Calculated properties

At the PBEsol level, TiMoMgC (space group P63mc) shows a D(E) averaged from about 0.2 eV below to about 0.2 eV above E_F of 0.653 states/eV per atom, a shear modulus (VRH average) of 81.03 GPa, a Young's modulus E in the Hill approximation of 199.9 GPa, a C11 of 274.9 GPa, a C12 of 83.13 GPa and a C13 of 53.95 GPa.

At the OFR2 level, TiSiP (space group P4/nmm) (under uniaxial strain of +1% in the [110] direction) shows a D(E) averaged from about 0.2 eV below to about 0.2 eV above E_F of 0.358 states/eV per atom.

According to PBEsol, CrRu6Sn (space group P4/mmm) has a D(E) averaged from about 0.2 eV below to about 0.2 eV above E_F of 1.294 states/eV per atom.

At the PBEsol level, Hf6RhIn2 (space group P-62m) shows a D(E) averaged from about 0.2 eV below to about 0.2 eV above E_F of 1.092 states/eV per atom.

According to PBEsol, Zr3NO (space group R-3) has a D(E) averaged from about 0.2 eV below to about 0.2 eV above E_F of 0.492 states/eV per atom.

At the BEEF-vdW level, Sr2AgAl (space group P21/m) shows a D(E) averaged from about 0.2 eV below to about 0.2 eV above E_F of 0.724 states/eV per atom.

At the LAK level, LaRuC2 (space group Cmcm) (+4.5% [001]/[100] shear strain) shows a D(E) averaged from about 0.2 eV below to about 0.2 eV above E_F of 0.461 states/eV per atom.

According to LDA, 2H-NbS2 (under uniaxial strain of +2% in the [11-20] direction) has a D(E) averaged from about 0.2 eV below to about 0.2 eV above E_F of 0.926 states/eV per atom.

According to r2SCAN, Ta5CN4 (space group R-3m) (under 6 GPa pressure) has a D(E) averaged from about 0.2 eV below to about 0.2 eV above E_F of 0.338 states/eV per atom.

At the r2SCAN level, Zn3N2 (space group Fmmm) (under uniaxial strain of -3.6% in the [001] direction) shows a D(E) averaged from about 0.2 eV below to about 0.2 eV above E_F of 0.049 states/eV per atom and a uniaxial stress (tension positive) of -11.91 GPa.

At the LDA level, BaCuZn2 (space group Cmcm) (under uniaxial strain of +1.5% in the [100] direction) shows a D(E) averaged from about 0.2 eV below to about 0.2 eV above E_F of 0.513 states/eV per atom.

At the HSE06 level, CaMnAsH (space group P4/nmm) (at 15 GPa) shows a D(E) averaged from about 0.2 eV below to about 0.2 eV above E_F of 0.182 states/eV per atom, a degree of spin polarisation around E_F of -30.75 % and a highest spin magnetic moment among all atomic sites of 2.649 μ_B.

At the BEEF-vdW level, ordered ScSb0.5As0.25P0.25 (space group P-3m1) shows a D(E) averaged from about 0.2 eV below to about 0.2 eV above E_F of 0.276 states/eV per atom.

At the vdW-DF3-opt1 level, W6PtRh (space group P4/mmm) (under 1.5 GPa pressure) shows a D(E) averaged from about 0.2 eV below to about 0.2 eV above E_F of 0.904 states/eV per atom.

At the PBEsol level, Au4InSb3 (space group Cmmm) (+1.5% isotropic strain within the (010) plane) shows a D(E) averaged from about 0.2 eV below to about 0.2 eV above E_F of 0.445 states/eV per atom, an energy relative to the unstrained structure of 6.091 meV/atom and a mean in-plane stress (negative in compression) of 2.751 GPa.

According to TM, Mg2Pd2Ga (space group Immm) has a D(E) averaged from about 0.2 eV below to about 0.2 eV above E_F of 0.370 states/eV per atom.

At the r2SCAN level, Au6Al (space group R-3) (at 15 GPa) shows a D(E) averaged from about 0.2 eV below to about 0.2 eV above E_F of 0.284 states/eV per atom.

According to PBEsol, Ba2Zn2In (space group C2/c) has a D(E) averaged from about 0.2 eV below to about 0.2 eV above E_F of 0.725 states/eV per atom, a shear modulus (VRH average) of 13.40 GPa, a Young's modulus E in the Hill approximation of 35.12 GPa, a polycrystalline Poisson's ratio ν (Hill average) of 0.310, a longitudinal sound speed in the polycrystalline material of 2.875 km s⁻¹ and a speed of sound (shear waves, polycrystal) of 1.508 km s⁻¹.

At the vdW-DF2 level, Pt2NiIrAl6 (space group P3m1) shows a D(E) averaged from about 0.2 eV below to about 0.2 eV above E_F of 0.283 states/eV per atom.

According to WC+SOC, L12 TiPd3 (under uniaxial strain of -3.6% in the [111] direction) has a D(E) averaged from about 0.2 eV below to about 0.2 eV above E_F of 0.592 states/eV per atom and an avg. Fermi velocity v_F of 2.073 10⁵ m/s.

According to LDA, ordered W1.5Mo1.5Ni (space group P4mm) (+4.5% [001]/[110] shear strain) has a D(E) averaged from about 0.2 eV below to about 0.2 eV above E_F of 0.822 states/eV per atom.

At the r2SCAN level, ordered SrMg0.5Hg1.5 (space group Cm) shows a D(E) averaged from about 0.2 eV below to about 0.2 eV above E_F of 0.661 states/eV per atom.

At the HSE06+D3(BJ) level, CaRuAs (space group P4/nmm) shows a D(E) averaged from about 0.2 eV below to about 0.2 eV above E_F of 0.532 states/eV per atom, a shear modulus (VRH average) of 56.45 GPa, a Young's modulus E in the Hill approximation of 143.3 GPa, a C11 of 215.3 GPa, a C12 of 66.81 GPa and a C13 of 68.40 GPa.

At the PBEsol level, Hf4NbC3N2 (space group R-3m) shows a D(E) averaged from about 0.2 eV below to about 0.2 eV above E_F of 0.221 states/eV per atom.